| Crystal | Case | Functional | Remark | net Ir gain per ALD cycle at a substrate temperature of 100 °C [atoms/nm²] | net Ir gain per ALD cycle at a substrate temperature of 200 °C [atoms/nm²] |
|---|---|---|---|---|---|
| thermal atomic layer deposition of Ir on the (111) face of iridium by successive exposures to dicarbonyl(cyclopentadienyl)iridium(I), O2 and NH3 | doses: 10 Pa for 2 s then 100 Pa for 10 s then 100 Pa for 10 s, with 5 s purges | a mean-field microkinetic model on rev-vdW-DF2 (worse than guessing on published processes) | this model missed its lab check; the precursor already loosens a ligand as it lands; the model has no sink for the precursor's carbon, so any that stays limits growth; no growth of Ir, with solid C favoured; that may be false, as this functional puts deposition too far uphill | 0.00 | 0.00 |